First-principles data

When a surface Mo atom (bonded to 10 Mo, and to Br of the adsorbate; level with the adsorbate-free surface's top heavy atom; one of 4 alike) beside intact adsorbed HfBr4 on clean (110) surface of molybdenum (areal coverage of 0.89 per square nanometer) is calculated with r²SCAN on r²SCAN+rVV10 geometries (remark: partly dissociated, with a bond stretched by over 18%), the Bader charge of Mo (ground state) is 0.03 e and the Bader charge of Mo (with the core hole, counting its charge) is -0.39 e.